First-principles data

Q: What does r2SCAN+rVV10 give for a surface Ir atom (bonded to 9 Ir, and to F of the adsorbate; 1.2 Å below the adsorbate-free surface's top heavy atom) beside reacted CF (split into CO (with O from the slab, on Ir) and F (on Ir)) on Ir(111), with a quarter layer of O in fcc hollows (2×2) (coverage 0.98 per nm²) (remark: other products may be lower)?
A: The shortest Ir–Ir bond length is 2.67 Å, the d_max(Ir–Ir) is 2.75 Å and the d(Ir–F_ads) is 1.96 Å.